Within DFT (r2SCAN), trigonal Al3PAs2 (P3m1, no. 156) (on the lattice of Al3PSb2) is found to have a mean distance to the nearest neighbour of 2.557 Å and a mean distance from the As site to its 4 nearest neighbours of 2.592 Å.

Within DFT (r2SCAN), rhombohedral Bi2ScAlO6 (R3, no. 146) (+1.5% biaxial strain in the (0001) plane, other dimensions held) is found to have a mean distance to the nearest neighbour of 2.016 Å, a shortest distance from Al to its first shell of neighbours of 1.904 Å and a longest distance from Al to its first shell of neighbours of 1.998 Å.

orthorhombic La2Pt2Al (Immm, no. 71) (on the lattice of La2Ni2Al) was studied in DFT (r2SCAN), where its mean distance to the nearest neighbour equals 2.740 Å and its mean distance from the Pt site to its 10 nearest neighbours equals 2.900 Å.

Within r2SCAN+rVV10, trigonal TiMnTe4 (P-3m1, no. 164) (+2.25% shear strain between [11-20] and [0001]) is found to have a mean distance to the nearest neighbour of 2.729 Å, a shortest distance from Ti to its first shell of neighbours of 2.771 Å and a longest distance from Ti to its first shell of neighbours of 2.776 Å.

trigonal CrHfAs2 (P-3m1, no. 164) (+2% biaxial strain in the (0001) plane, other dimensions held) was studied in DFT (r2SCAN), where its mean distance to the nearest neighbour equals 2.647 Å, its shortest distance from Cr to its first shell of neighbours equals 2.613 Å and its longest distance from Cr to its first shell of neighbours equals 2.613 Å.

Hf2TiRu3Fe3Sn3 (Imm2) (on the lattice of Hf2TiRu3Fe3Ge3) was studied in DFT (r2SCAN), where its mean distance to the nearest neighbour equals 2.588 Å and its mean distance from the Sn site to its first shell of neighbours equals 2.748 Å.

monoclinic Ba2CrSbO6 (C2/m, no. 12) (on the lattice of Sr2CrSbO6) was studied in DFT (PBEsol), where its mean distance to the nearest neighbour equals 2.121 Å and its mean distance from the Ba site to its 12 nearest neighbours equals 2.777 Å.

Within DFT (r2SCAN), tetragonal MgZnTe2 (P-4m2, no. 115) (+1.5% biaxial strain in the (100) plane, other dimensions held) is found to have a mean distance to the nearest neighbour of 2.722 Å, a shortest distance from Te to its first shell of neighbours of 2.690 Å and a longest distance from Te to its first shell of neighbours of 2.811 Å.

Within DFT (r2SCAN), TiPdAuIn (F-43m) (on the lattice of TiPdCuIn) is found to have a mean distance to the nearest neighbour of 2.732 Å and a mean distance from the Au site to its 8 nearest neighbours of 2.732 Å.

hexagonal Cu3Sn (P63/mmc, no. 194) (+2.25% shear strain between [1-100] and [11-20]) was studied in DFT (r2SCAN), where its mean distance to the nearest neighbour equals 2.605 Å, its shortest distance from Sn to its first shell of neighbours equals 2.716 Å and its longest distance from Sn to its first shell of neighbours equals 2.797 Å.

Within DFT (r2SCAN), chalcopyrite MgSiP2 (-2.25% uniaxial strain along [001], other dimensions held) is found to have a mean distance to the nearest neighbour of 2.308 Å, a shortest distance from P to its first shell of neighbours of 2.235 Å and a longest distance from P to its first shell of neighbours of 2.235 Å.

Within DFT (r2SCAN), rhombohedral Cd5PbSSe5 (R3, no. 146) (on the lattice of Cd5HgSSe5) is found to have a mean distance to the nearest neighbour of 2.609 Å and a mean distance from the Pb site to its 4 nearest neighbours of 2.880 Å.

Within DFT (r2SCAN), rhombohedral BeCd2ZnSe4 (R3m, no. 160) (on the lattice of BeCd2ZnS4) is found to have a mean distance to the nearest neighbour of 2.333 Å and a mean distance from the Se site to its first shell of neighbours of 2.378 Å.

rhombohedral Mg3CdSe4 (R-3m, no. 166) (on the lattice of Mg3ZnSe4) was studied in DFT (PBEsol), where its mean distance to the nearest neighbour equals 2.693 Å and its mean distance from the Cd site to its 6 nearest neighbours equals 2.758 Å.

monoclinic CdCN2 (P21/c, no. 14) (on the lattice of HgCN2) was studied in rVV10, where its mean distance to the nearest neighbour equals 1.523 Å and its mean distance from the Cd site to its 2 nearest neighbours equals 2.393 Å.

α-GeSe (Pnma, no. 62) (+1% uniaxial strain along [010], other dimensions held) was studied in r2SCAN+rVV10, where its mean distance to the nearest neighbour equals 2.553 Å, its shortest distance from Se to its first shell of neighbours equals 2.553 Å and its longest distance from Se to its first shell of neighbours equals 2.571 Å.